monoclinic CrAgO4 (P21/c) by r2SCAN+rVV10 => electron mass (at 8° from c) 0.84 m_e, electron mass (along b) 3.1 m_e, electron mass (at 8° from the normal to the bc plane) 12 m_e
trigonal PtRbCsF6 (P-31c) by r2SCAN => electron mass (in the ab plane) 18 m_e, electron mass (along c) 14 m_e
orthorhombic Mo2TlO2Cl7 (Pmmn) by r2SCAN+U+rVV10 => electron mass (along b) 6.3 m_e
monoclinic CrMnKCl5 (C2/c) by r2SCAN+U+rVV10 => electron mass (along c) 1.3 m_e, electron mass (along b) 18 m_e, electron mass (normal to the bc plane) 36 m_e